AlN, $\mathrm{Zn_{Al}}$–$\mathrm{Ti_{Al}}$ complex, in its lowest form at each charge by DD-r2SCAN (remark: its two charges lie on unlike sites or axes; not checked against measurements) => transition level above valence band (0/-1) 4.51 eV, pressure coefficient of the transition level's height above the valence band (0/-1) 16 meV/GPa, pressure coefficient of the transition level's depth below the conduction band (0/-1) 28 meV/GPa
Ge, $\mathrm{F_{i}}$–$\mathrm{C_{Ge}}$ complex, at the measured lattice, charge -1, C2v symmetry, local vibrational mode: the 2nd highest of 3 by PBEsol (remark: the cell may be too small) => harmonic wavenumber (64-site cell, one k-point) 538 cm-1
perovskite phase of LaLuO$_{3}$, (110) film at +2% biaxial strain, space group Pnma by r2SCAN+rVV10 (remark: not checked against measurements; 4f levels left out) => share of O in the valence band edge 0.88, share of Lu in the valence band edge 0.07, share of La in the valence band edge 0.05, share of La in the conduction band edge 0.72, share of Lu in the conduction band edge 0.25
alpha-cristobalite SiO$_{2}$ (101) surface carrying 4.9 × 10¹⁴ single silanols/cm², band of the Si-O stretch of OH bonded to Si (3 modes per cell) at the reacting site after the step Si-O-H* + HfCl4 → Si-O-HfCl3* + HCl (earlier: SiCl4 binds at O-H and loses Cl as HCl, then H2O replaces the grafted group's Cl with OH, releasing HCl (three times)), 1.6 nm² cell by r2SCAN+rVV10 (remark: such values missed their lab check in r2SCAN+rVV10; the product may have lower forms) => harmonic wavenumber (intensity-weighted mean) 918 cm-1, harmonic wavenumber with D in place of H 927 cm-1
4H-SiC(0001) with one H adatom on each top-layer Si, reaction Si-H* + AlMe3 → Si-AlMe2* + CH4 (ligand exchange on a hydrogen-ended surface), 0.98 nm² cell by transition-state theory on rev-vdW-DF2//r2SCAN+rVV10 (remark: not checked against measurements; on the hexagonally stacked one of this polytype's two terraces) => log10 of the rate constant of crossing the barrier in s⁻¹ (from the adsorbed state, 300 °C) -1.6, log10 of the rate constant of crossing the barrier in s⁻¹ (from the adsorbed state, 400 °C) 0.3
Ge-centred dangling bond with Si₂Ge back-bonds near the SiO$_{2}$/Si$_{0.75}$Ge$_{0.25}$(001) interface with Si$_{0.75}$Ge$_{0.25}$ at its own relaxed lattice constant, 1.4 Å into the Si0.75Ge0.25 from interface 1, total charge +1, reaction: Ge-H + H on an anion → bare Ge + H2 by HSE06 + transition-state theory with a kT/h prefactor (remark: one path at one site in one model; this method missed its lab check) => log10 of the zero-point-corrected reverse rate per second (at 125 °C) 8.8, log10 of the zero-point-corrected reverse rate per second (at 400 °C) 10.7
Si$_{2}$N$_{2}$O, Si primary knock-on atom (PKA), sinoite structure, axes c < b < a, bonded to 3 N and 1 O, 200-atom cell at 0 K, kicked about 3° off the line of one of its bonds, away from that neighbour, 68° from pointing at a bonded neighbour, 81° from the c axis, on a line that passes 1.6 Å from the N atom 0.7 Å ahead, one trajectory after a recoil of 42.8 eV by r2SCAN molecular dynamics => potential energy over the perfect crystal's (at 3.28 fs) 3.08 eV, potential energy over the perfect crystal's (at 5.29 fs) 5.14 eV, potential energy over the perfect crystal's (at 7.35 fs) 6.89 eV, potential energy over the perfect crystal's (at 10.92 fs) 10.14 eV, potential energy over the perfect crystal's (at 16.25 fs) 14.54 eV, potential energy over the perfect crystal's (at 24.68 fs) 18.64 eV
a 5-atom Ru cluster on hydroxylated monoclinic HfO2(-111), with 2.3 terminal OH and 2.3 bridging OH per nm², lowest form found, unreacted with the surface by rev-vdW-DF2 (remark: the same calculation in r2SCAN+rVV10 missed its lab check; rests on an intact structure that is metastable against reacting with the surface) => energy per atom relative to the bulk metal 2.66 eV, binding energy per atom against free atoms (positive if bound) 4.50 eV, energy to split into adsorbed clusters of 3 and 2 atoms 4.23 eV
GaP, $\mathrm{V_{Ga}}$–$\mathrm{Te_{P}}$ complex, charge +1, spin 3/2, about C3v symmetry, nucleus: Ga with 3 P at 2.34 to 2.35 Å and 1 Te at 2.68 Å, 4.58 Å from the atom with the most spin, mean of 3 alike by r2SCAN on HSE06 geometries (remark: the ground state is unsure; the isotropic part lacks core polarization; in a test radical the isotropic part was over 25% off the all-electron value) => isotropic ⁶⁹Ga hyperfine coupling a 4.14 MHz, axial ⁶⁹Ga hyperfine coupling b (A∥ = a + 2b) 2.68 MHz
pristine GaAs(110) after an uptake of 1.5 Cl atoms nm⁻², recoil ejection of AsCl from the surface, kick along the outward normal to the group AsCl as a whole, which has 3 As-Ga bonds to the surface and whose As lies 1.99 Å below the highest atom, 1.35 nm² cell at 0 K, one trajectory after a recoil of 6.19 eV by r2SCAN molecular dynamics => kinetic energy of the AsCl along the normal (at 201.25 fs) 0.32 eV, kinetic energy of the AsCl along the normal (at 277.16 fs) 0.21 eV
interstitial-type O defect near the boundary of non-crystalline Al$_{2}$O$_{3}$ on non-crystalline InGaZnO$_{4}$, 4.4 Å into the amorphous InGaZnO4 from interface 1, bonded to 2 O at charge +2, bonded to 2 Ga + 1 Zn at charge -2, Fermi level at the VBM of amorphous InGaZnO4, against O2 molecules by HISS (remark: one site in one model; the defect moves or rebonds away from this site; not checked against measurements) => formation energy (charge 0) 0.56 eV
CoSi$_{2}$(111)/wurtzite AlN(000$\bar{1}$) coincidence interface with Si and N terminations respectively, Cu on a Si site, one solute atom per 1.10 nm², matched at 9:13 surface cells, rotated by 13.9°, AlN strained by 0.7% and 0.7% by RPBE (remark: not checked against measurements; an idealized interface, with no sites tried inside the AlN) => segregation energy from a substitutional site in bulk CoSi2 (negative if bound) (most stable site) -1.16 eV
gallium zinc oxide (amorphous, 5 Ga per 1 Zn), O atom (bonded to 3 Ga; 3.36 Å from the defect) at an O vacancy holding one H (charge -1; as H on metal; the missing O was bonded to 3 Ga; nearest metals Ga at 1.8 Å, Ga at 1.8 Å, Ga at 1.9 Å, Zn at 3.6 Å and Ga at 3.6 Å) by HSE06 on r2SCAN geometries (remark: such values missed their lab check; a learned potential made the glass; metals trap two of the electrons) => quadrupole coupling C_Q of ¹⁷O 5.69 MHz
first saddle point on the aqueous path for Si-N bond cleavage in Si(NH$_{2}$)$_{2}$(OH)-NH$_{2}$, a cluster model of silicon nitride, by OH⁻ with N(CH$_{3}$)$_{4}$⁺, 3 further explicit waters, etchant at 1 mol/L, its parts already together, associative path; at this point: Si-O forms and H transfer by ωB97M-V/SMD//B3LYP-D4 => Si-N Wiberg bond order (bond to the leaving group) 0.72, intrinsic atomic orbital charge on the central Si 1.76 e, intrinsic atomic orbital charge on the leaving N -1.00 e, Si-O Wiberg bond order (forming bond) 0.18
reaction Ir(hfac)* → Ir(CF$_{3}$C(O)CC(CF$_{3}$)O)* + H* on Ir(100), hfac: hexafluoroacetylacetonate by rev-vdW-DF2 (remark: this method missed its lab check) => activation barrier from the adsorbed reactant 0.82 eV
hydrogen interstitial defect in a-In-Ge-O, In/Ge = 5/1, 155-atom sample no. 3, Fermi level at the conduction band minimum, against ½H2 by HSE06 (relaxed in HSE06) (remark: a learned potential made the glass; the activation energy is too high, to judge by measurements on In-Ga-Zn oxides) => lowest formation energy plus long-range migration barrier (charge +1) 0.07 eV
cubic BN (F$\bar{4}$3m), $\mathrm{V_{N}}$–$\mathrm{Mg_{B}}$ complex, charge +1, spin 1/2, about C3v symmetry, nucleus: N with 4 B at 1.49 to 1.61 Å, 1.49 Å from the atom with the most spin, mean of 6 alike by HSE06 => principal ¹⁴N hyperfine value (smallest in size) -0.43 MHz, principal ¹⁴N hyperfine value (middle in size) -0.55 MHz, principal ¹⁴N hyperfine value (largest in size) 3.50 MHz, core-polarization part of the isotropic ¹⁴N hyperfine coupling -0.95 MHz
diamond cubic Si (Fd-3m), Au on Si's site next to Sn on Si's site, net spin 1 μB at charge 0 and 0 μB at charge -1 by DD-r2SCAN (remark: such barriers missed their lab check, and real ones can be far lower) => Marcus capture barrier (electron capture at charge 0) 0.12 eV, Marcus capture barrier (hole capture at charge -1) 0.75 eV
*CHNH → *HCN + *H on Ni$_{2}$Al$_{3}$(10$\bar{1}$1) (Al-terminated) by rev-vdW-DF2 (remark: not checked against measurements) => reaction energy (each species adsorbed separately) 0.19 eV
cubic ordered ZnSe$_{0.25}$S$_{0.75}$ (P$\bar{4}$3m), point defect $\mathrm{Sb_{S}}$, an ordered alloy by HSE06 (remark: a charge may not be stable; the host's gap may be too narrow; not checked against measurements) => transition level above valence band (+2/+1) 0.27 eV, transition level below conduction band (+2/+1) 2.76 eV
reaction Co(acac)2(g) + 2 SiH3N(CH3)2(g) → CoSi2(s) + 2 HN(CH3)2(g) + 2 CH3CCH(g) + 2 HCHO(g) + 2 CO(g) + 3 H2(g), acac: acetylacetonate by optB88-vdW//rev-vdW-DF2 (remark: this method missed its lab check, putting depositions too far uphill) => electronic reaction energy 7.51 eV, reaction free energy with each gas at 1 bar (200 °C) 1.23 eV, reaction free energy with each gas at 1 bar (300 °C) 0.06 eV, reaction free energy with each gas at 1 bar (400 °C) -1.10 eV
indium gallium oxide (amorphous, 2 In per 1 Ga), O atom (of those within 4 Å) whose 1s level changes most at an O vacancy holding one H (charge +1) by HSE06 on r2SCAN geometries (remark: such values missed their lab check; a learned potential made the glass; some sites aren't minima in HSE06; some sites include a lasting rearrangement of the glass) => size of the quadrupole coupling C_Q of ¹⁷O (mean over 24 sites) 3.81 MHz, size of the quadrupole coupling C_Q of ¹⁷O (lowest of 24 sites) 1.40 MHz, size of the quadrupole coupling C_Q of ¹⁷O (highest of 24 sites) 6.29 MHz, scatter (1σ) of the size of the quadrupole coupling C_Q of ¹⁷O (over 24 sites) 1.46 MHz, size of the quadrupole coupling C_Q of ¹⁷O (mean over the 5 sites where it's bonded to 2 In and 1 Ga) 5.33 MHz, size of the quadrupole coupling C_Q of ¹⁷O (mean over the 3 sites where it's bonded to 2 In and 2 Ga) 2.77 MHz
amorphous Ga$_{2}$O$_{3}$ (a-Ga$_{2}$O$_{3}$), Ga atom (bonded to 5 O; 3.24 Å from the defect) at an O vacancy (charge +2; the missing O was bonded to 3 Ga; nearest metals Ga at 1.8 Å, Ga at 2.5 Å, Ga at 2.5 Å, Ga at 2.5 Å and Ga at 3.1 Å) by LAK on r2SCAN geometries (remark: such values missed their lab check; a learned potential made the glass; includes a lasting rearrangement of the glass; the sign means little, as η is near 1) => quadrupole coupling C_Q of ⁷¹Ga 15.9 MHz
a bilayer of WSSe (S-W-Se from the bottom) on WSSe (Se-W-S from the bottom) sliding from AbA BcB to AbA CaC stacking, at -4% biaxial strain, sites lettered from the bottom, anions in capitals by rev-vdW-DF2 (remark: not checked against measurements; sensitive to the choice of valence shells) => energy of a shear domain wall (Frenkel-Kontorova model) 1.088 eV/nm, energy of a tensile domain wall (Frenkel-Kontorova model) 1.704 eV/nm, width of a tensile domain wall (Frenkel-Kontorova model) 7.39 nm